When Pt on Zr's site in HfZrO4 in Cmmm is calculated with DFT-r2SCAN, the Q_Bader(Pt), q = +2 is 1.99 e, the Q_Bader(Pt), q = +1 is 1.86 e, the Q_Bader(Pt), q = 0 is 1.69 e, the Q_Bader(Pt), q = -1 is 1.38 e and the Q_Bader(Pt), q = -4 is 0.00 e.